compound & case & theory & remark & energy relative to the bulk rutile (P42/mnm) phase and free NH3 and H2O at 0 K [meV per cation] & energy of the bulk counterpart above bulk rutile (P42/mnm) [meV per cation] \\
\hline
self-supporting (112)-cut sheet of tetragonal anatase (I41/amd) TiO$_{2}$ made up of 6 layers of cations & both surfaces substituted, each with 1 × (3 O → 2 N) per 29 Å² & one-shot HSE06 on r2SCAN+rVV10 orbitals and geometries & not checked against measurements; these methods wrongly put other TiO2 phases below rutile & 1001.8 & -90.5 \\